1. AgInTiS3 (space group #63), (010) face, 22.7 Å thin film: DFT (PBEsol) work function 4.40 eV
2. LaRu2GeN (space group Cmcm): DFT (PBEsol) volume 15.9 Å³ per atom